First-principles data

compound & symmetry & system & method & remark & result \\
\hline
MgNiAl4 & Cmcm & (010) surface, no spin & r²SCAN & - & WF 4.0 eV \\
Pb$_{31}$SnSe$_{32}$ & Pm-3m, no. 221 & - & r2SCAN+rVV10 & - & crystallographic density D$_{x}$ 8.15 g/cm^3; energy relative to competing phases 2 meV atom⁻¹; cohesive energy 3.57 eV per atom \\
Tl2MoO4 & C2 & neutral O vacancy, O-rich & r2SCAN+rVV10 & - & E$_{form}$ 4.7 eV \\
Bi$_{2}$GeTe$_{4}$ & R-3m, no. 166 & - & HSE06+D3 & - & total magnetic moment per atom 0.0 μB/atom \\
NbW4Si10 & I4/mmm & - & r²SCAN & - & total magnetic moment per atom 0.0 μB/atom \\
Ca$_{2}$AgSn$_{2}$ & C2/m, no. 12 & - & r²SCAN & - & calculated energy band gap 0.0 eV \\
Li$_{2}$PdBr$_{4}$ & Cmce, no. 64 & - & r2SCAN+rVV10 & - & shear elastic modulus 15 GPa; modulus of elasticity 38 GPa \\
Mg$_{2}$Sn$_{2}$As$_{3}$P & C2, no. 5 & - & a search for surface states (r2SCAN+rVV10) & may differ on a face or cut of like energy & calculated in-gap extent of unoccupied surface states below the bulk CBM 0.18 eV; calculated extension of filled surface states into the gap from the valence band edge 0.00 eV; calculated part of the energy gap E$_{g}$ taken up by surface states 0.18 eV \\